{"compound": "HfTi5V2N4", "space_group": "Pm", "system": "neutral Ti vacancy (site 3 of 5), 36-atom cell", "method": "rev-vdW-DF2", "near-Fermi-level density of states (DOS, window half-width ≈ 0.4 eV) [states/eV per atom]": 0.633}
{"compound": "monoclinic PtS2O8", "space_group": "No. 12", "system": "neutral vacant O site (site 3 of 3), 33-atom simulation cell, with respect to the elemental phases", "method": "r2SCAN+rVV10", "ΔEf [eV]": 2.49}
{"compound": "hexagonal zinc molybdenum nitride (ZnMoN2)", "space_group": "No. 194", "system": "(11-20) surface plane, film 4.3 angstroms in thickness", "method": "SG4", "E_vac − E_CBM [eV]": 4.04}
{"compound": "triclinic lithium uranium molybdenum oxide (Li2UMo2O10)", "space_group": "No. 2", "system": "neutral vacant O site (site 2 of 5), 30-atom supercell", "method": "MS0", "computed largest eigenvalue gap in the neighborhood of the Fermi level [eV]": 2.015, "computed HOMO-LUMO energy gap ΔEHL [eV]": 0.735}
{"compound": "monoclinic magnesium cadmium bismuth selenide (Mg6Cd9Bi2Se13)", "space_group": "No. 8", "system": "middle dopant–dopant configuration", "method": "r2SCAN", "remark": "doubtful: the reference from which the result counts may be unsound", "energy of the pair relative to the two isolated defects [eV]": 0.075}
{"compound": "ferroelectric orthorhombic zirconium(IV) oxide", "system": "Ca at the Zr position, 12.5% Ca doping", "method": "r2SCAN", "a-axis lattice constant [Å]": 5.226, "length of lattice vector b [Å]": 5.190, "c-axis length [Å]": 5.204, "mean distance between the dopant and its 7 nearest neighbours [Å]": 2.373, "lattice volume change on a per-atom basis [%]": 3.237}
{"compound": "monoclinic SnGe2Se6", "space_group": "No. 15", "method": "PBEsol+D3(BJ)", "average electron effective mass [m0]": 0.31}
{"compound": "orthorhombic SrGa2Se2Te2", "space_group": "No. 66", "system": "neutral vacant Ga site, 28-atom simulation cell, with respect to the elemental phases", "method": "PET-OMat-S (machine-learned potential)", "ΔEf [eV]": 2.56}
{"compound": "tetragonal Ta-Nb-Pt compound TaNbPt14", "space_group": "No. 123", "system": "neutral vacant Pt site (site 1 of 5), 32-atom supercell", "method": "PBEsol", "near-Fermi-level density of states (DOS, window half-width ≈ 0.4 eV) [states/eV per atom]": 0.890}
{"compound": "MoPd3", "space_group": "I4/mmm", "system": "(100) surface, 7.7 Å film", "method": "r2SCAN+rVV10", "remark": "doubtful: it includes the strain energy of another functional's geometry", "surface formation energy [J m⁻²]": 2.53}
{"compound": "hexagonal RbAlPH", "space_group": "No. 186", "method": "r2SCAN+rVV10", "computed direct gap Eg,dir [eV]": 2.883}
{"compound": "monoclinic Ga3Al3N2P4", "space_group": "No. 6", "system": "neutral Ga on the Al site (site 2 of 3), 24-atom supercell", "method": "HSE12s", "computed largest eigenvalue gap in the neighborhood of the Fermi level [eV]": 0.994, "computed HOMO-LUMO energy gap ΔEHL [eV]": 0.994}
{"compound": "tetragonal Ca-Pt-Ga-Al compound Ca2Pt4Ga3Al", "space_group": "No. 115", "method": "r2SCAN+SOC", "near-Fermi-level density of states (DOS, window half-width ≈ 0.4 eV) [states/eV per atom]": 0.390}
{"compound": "tetragonal Mn-Fe-Pt-Ni compound MnFe6Pt2Ni", "space_group": "No. 99", "system": "Co at the Fe position (next to 8 Fe and 4 Ni), 3.33% Co doping", "method": "r2SCAN", "near-Fermi-level density of states (DOS, window half-width ≈ 0.4 eV) [states/eV per atom]": 0.723, "spin polarisation of the electronic states near the Fermi level [%]": -14.98, "net μ_spin per cell [μ_B]": 100.7, "largest single-site spin moment (m_max) [μ_B]": 3.194}
{"compound": "monoclinic gadolinium phosphide (GdP5)", "space_group": "No. 11", "system": "La at the Gd position, 1/6 substitution", "method": "r2SCANh", "computed largest eigenvalue gap in the neighborhood of the Fermi level [eV]": 0.645, "computed HOMO-LUMO energy gap ΔEHL [eV]": 0.645, "net μ_spin per cell [μ_B]": 35, "largest single-site spin moment (m_max) [μ_B]": 7.089}
{"compound": "NbOBr2", "system": "Sb substituting for Nb in a sheet, 1 in 8", "method": "LDA", "E_vac − E_CBM [eV]": 5.09}
{"compound": "rhombohedral gold tin antimonide (Au2SnSb2)", "space_group": "No. 166", "system": "neutral vacant Sn site, 35-atom simulation cell, with respect to the elemental phases", "method": "PET-OMat-S (machine-learned potential)", "ΔEf [eV]": 1.07}
{"compound": "HfSc2Ru2Ga", "space_group": "I4/mmm", "method": "rev-vdW-DF2", "remark": "doubtful: it includes the strain energy of another functional's geometry", "E_form [eV atom⁻¹]": -0.66}
{"compound": "rhombohedral Ba2AuO2I", "space_group": "No. 166", "system": "(11-20) surface plane, film 6.5 angstroms in thickness", "method": "r2SCAN", "ionization energy [eV]": 3.82}
{"compound": "SrAg2Al5", "space_group": "Immm", "method": "HSE06", "near-Fermi-level density of states (DOS, window half-width ≈ 0.4 eV) [states/eV per atom]": 0.254}
{"compound": "potassium copper telluride (KCuTe)", "system": "(11-20) surface slab, about 11 Å thick, orientation given in the ordered crystal's axes, with rubidium in place of the outermost potassium", "method": "HISS", "ionization energy [eV]": 4.42}
{"compound": "tetragonal barium nickel oxide (Ba2NiO4)", "space_group": "No. 139", "system": "neutral Ba self-interstitial, 35-atom simulation cell, with respect to the elemental phases", "method": "PBEsol", "ΔEf [eV]": 0.52}
{"compound": "monoclinic Pt-Pd compound Pt5Pd7", "space_group": "No. 8", "system": "neutral vacant Pd site (site 2 of 7), 36-atom supercell", "method": "PBEsol", "near-Fermi-level density of states (DOS, window half-width ≈ 0.4 eV) [states/eV per atom]": 1.559}
{"compound": "rhombohedral HfTaCN", "space_group": "No. 166", "system": "(11-20) surface plane, film 7.9 angstroms in thickness", "method": "HSE06", "near-Fermi-level density of states (DOS, window half-width ≈ 0.2 eV) [states/eV per atom]": 0.379}